Computed values

At the LAK on r2SCAN geometries level, α-Ga2O3 in space group R-3c with Ti on 1.56% of its Ga sites, N(Ti) = 6.5×10²⁰ cm⁻³ (periodic neutral doping, host r2SCAN lattice, site symmetry 1, without spin-orbit coupling) (remark: not checked against measurements; another form is close in energy, and other methods may prefer it) shows a computed average majority-spin Ti d-level energy in the gap above the valence-band edge of 3.83 eV, a computed bottom of the majority-spin titanium d band inside the band gap above the valence-band edge of 3.83 eV, a computed top of the majority-spin Ti d impurity band in the band gap, measured from the valence band maximum of 3.83 eV, a percent occupancy of the majority-spin Ti d level in the forbidden gap of 100 % and a Ti site-projected fraction of the majority-channel Ti d-like gap level of 88 %.